DFT results

CsNdHgTe3 [Cmcm], (011) surface by r²SCAN+rVV10 => surface energy 0.38 J/m2
Sc4Cr2O9 [P-3c1] by r2SCAN => shear modulus 93 GPa, Young's modulus 241 GPa
La3ZnGa2 [P-3m1], (11-20) surface by r2SCAN => surface energy 0.84 J/m2
Sr2V3O9 [Cc] by r²SCAN+U => volume 13.2 Å³/atom
Ca2HfN2 [P-3m1] by r²SCAN+rVV10 => bulk modulus 94 GPa
AgCuCdSiTe4 [I-4] by Boltzmann equation in r²SCAN+rVV10 => ratio of the best direction's lattice thermal conductivity to the worst's at 300 K by the Boltzmann equation in r2SCAN 1.20, lattice thermal conductivity in its worst direction at 300 K by the Boltzmann equation in r2SCAN 1.75 W/(m K), mean width of the phonons, as a share of their frequency, in r2SCAN with dispersion forces at 300 K 3.0 %, mean lattice thermal conductivity at 300 K by the Boltzmann equation in r2SCAN 1.98 W/(m K)
Ti4ZnN2 [Cmcm] by r2SCAN => shear modulus 124 GPa, Young's modulus 307 GPa
ZnAlAsSe [R3m] by HSE06 => calculated least direct gap 2.42 eV
NiMn2V3(AsO4)6 [R3] by r²SCAN+U => net moment 0.08 μB/atom
Mg4CdS5 [R3m] by HSE06 => lattice thermal conductivity in its best direction at 300 K by the Boltzmann equation in HSE06 19.14 W/(m K)
Sr2Bi2O2Te3 [C2/m] by r²SCAN+rVV10 => energy of formation -1.55 eV/atom
CsKTe [P4/nmm], (102) surface by r²SCAN+rVV10 => surface energy 0.29 J/m2